| Crystal | Case | Method | Remark | Dissociation energy at 0 K [eV] |
|---|---|---|---|---|
| ZrCl4(NH3)⁺ → NH3⁺ + ZrCl4 (gas phase) | - | ωB97M-V//ωB97X-D3(BJ) | not checked against measurements | 1.05 |
| the gas-phase dissociation 4-MeOC6H4NH2⁻ (in loosely held pieces) → C6H6N⁻ (SMILES Nc1cc[c]cc1) + OCH3 | parent molecule: 4-methoxyaniline | ωB97M-V//ωB97X-D3(BJ) | not checked against measurements; the ion is at best metastable | 2.68 |